Simulation summary

Task: estimate the optB88-vdW//r²SCAN+rVV10 result for a full inhibitor layer of ethanol (bound by EtOH → C2H5O* + ½ H2) on bare cubic-phase TaN(100) with a distortion (7.8 molecules per nm² in a 1.54 nm² surface cell) (remark: r2SCAN+rVV10 missed its lab check on layers' densities and losses; its electronic state is in doubt).
Answer: mean reaction energy per molecule -1.89 eV